First-principles data

According to r²SCAN, an O atom (bonded to 1 In and 2 Ga; 2.97 Å from the defect) at an O vacancy (charge +2; the missing O was bonded to 2 Ga and 1 Zn; nearest metals Zn at 1.7 Å, Ga at 2.6 Å, Ga at 2.8 Å, Ga at 3.6 Å and Ga at 3.7 Å) in amorphous InGaZnO4 of low density (5.24 g/cm³) (remark: such values missed their lab check; a learned potential made the glass; includes a lasting rearrangement of the glass) has a C_Q(¹⁷O) of 5.93 MHz and an EFG asymmetry parameter η of 0.32.